{"compound": "pristine Al(111)", "system": "ordered monolayer of the carboxylic acid C5H10O2 (R-COOH → RCOO* + ½ H2, R = butyl), 4.84 molecules per square nanometre, with 1 in the computational cell", "method": "rev-vdW-DF2", "number of gauche defects in the tails [per cell]": 0, "average number of molecule–surface bonds [per molecule]": 2, "average O–Al bond length (molecule–surface) [Å]": 1.92}
{"compound": "bare tetragonal W2N(001), of the β-Mo2N type", "system": "ordered monolayer of the thiol C4H10S (R-SH → RS* + ½ H2, R = butyl), 3.64 molecules per nm², 2 per cell", "method": "rev-vdW-DF2", "number of gauche defects in the tails [per cell]": 0, "average number of molecule–surface bonds [per molecule]": 3, "average S–W bond length (molecule–surface) [Å]": 2.73}